{"compound": "GdAl3C3", "space_group": "P63/mmc", "method": "r²SCAN", "log-log slope of magnetic moment versus volume": -0.01, "bulk modulus −V(∂P/∂V) [GPa]": 164}